Simulation summary

We ran r²SCAN ΔSCF on r²SCAN+rVV10 geometries on a surface Mo atom (bonded to H, O and 10 Mo, and to S of the adsorbate; 1.1 Å below the adsorbate-free surface's top heavy atom) beside reacted HexSH (split into C6H13S (on Mo) and H (on Mo)) on O(2×1)/Mo(110) with threefold-hollow adsorption at θ_O = 0.5 (coverage 0.89 per nm²) (remark: its lab check passed, but had no case like this; other products may be lower) and found that its Mo 3d5/2 core-level binding energy (CLBE, Fermi-level reference, aligned to one measured peak) is 228.14 eV, its E_B(Mo 3d5/2) − E_B(substrate Mo 3d5/2) is 0.24 eV, its initial-state part of BE(Mo 3d5/2) − BE(substrate Mo 3d5/2) is 0.34 eV and its final-state term of ΔE_B(Mo 3d5/2) relative to the substrate peak is -0.10 eV.